Calculated properties

BaTiO3/AgNb0.25Sb0.75O3 interface (substrate: SrTiO3(001)) by a dielectric-dependent hybrid + SOC => Ev(first layer) - Ev(second layer) -0.236 eV, computed band gap of the first layer 3.203 eV, computed band gap of the second layer 2.290 eV
GaAs/ZnS0.25Se0.75 on GaAs(110) by HSE06 + SOC => Ev(first layer) - Ev(second layer) 1.022 eV, computed band gap of the first layer 1.304 eV, computed band gap of the second layer 2.367 eV
Ba0.5Sr0.5Hf0.75Ti0.25O3/KNbO3 on Ba0.5Sr0.5Hf0.75Ti0.25O3(001) by a dielectric-dependent hybrid + SOC => Ev(first layer) - Ev(second layer) -0.532 eV, computed band gap of the first layer 4.596 eV, computed band gap of the second layer 2.717 eV
Sr0.5Pb0.5TiO3/Ba0.5Pb0.5TiO3 interface (substrate: Ba0.5Pb0.5TiO3(001)) by a dielectric-dependent hybrid + SOC => Ev(first layer) - Ev(second layer) 0.131 eV, computed band gap of the first layer 2.604 eV, computed band gap of the second layer 2.553 eV
BaZr0.5Ti0.5O3/PbSnO3 interface (substrate: PbSnO3(001)) by a dielectric-dependent hybrid + SOC => Ev(first layer) - Ev(second layer) -0.536 eV, computed band gap of the first layer 4.097 eV, computed band gap of the second layer 3.003 eV
GaAs/Zn0.6875Mg0.3125S0.3125Se0.6875 interface (substrate: GaAs(110)) by HSE06 + SOC => Ev(first layer) - Ev(second layer) 1.377 eV, computed band gap of the first layer 1.304 eV, computed band gap of the second layer 2.807 eV
Ge/Al0.375Ga0.625As interface (substrate: Al0.375Ga0.625As(110)) by HSE06 + SOC => Ev(first layer) - Ev(second layer) 0.845 eV, computed band gap of the first layer 0.700 eV, computed band gap of the second layer 1.805 eV
La0.5Bi0.5Sc0.5Lu0.5O3/Ba0.5Pb0.5ZrO3 on La0.5Bi0.5Sc0.5Lu0.5O3(001) by a dielectric-dependent hybrid + SOC => Ev(first layer) - Ev(second layer) 0.232 eV, computed band gap of the first layer 3.942 eV, computed band gap of the second layer 4.225 eV
LaScO3/Sr0.5Pb0.5SnO3 on Sr0.5Pb0.5SnO3(001) by a dielectric-dependent hybrid + SOC => Ev(first layer) - Ev(second layer) -0.432 eV, computed band gap of the first layer 6.162 eV, computed band gap of the second layer 3.290 eV
β-AlIn0.5Ga0.5O3/β-Ga2O3 on β-Al0.25Ga1.75O3(−201) by a dielectric-dependent hybrid + SOC (remark: this method failed a lab check: barrier for holes) => Ev(first layer) - Ev(second layer) 0.253 eV
BaHf0.25Ge0.75O3/SrZr0.25Ge0.75O3 interface (substrate: BaHf0.25Ge0.75O3(001)) by a dielectric-dependent hybrid + SOC => Ev(first layer) - Ev(second layer) 0.055 eV, computed band gap of the first layer 3.598 eV, computed band gap of the second layer 4.473 eV
LaLuO3/BaZrO3 interface (substrate: LaLuO3(001)) by a dielectric-dependent hybrid + SOC => Ev(first layer) - Ev(second layer) 0.581 eV, computed band gap of the first layer 6.562 eV, computed band gap of the second layer 5.211 eV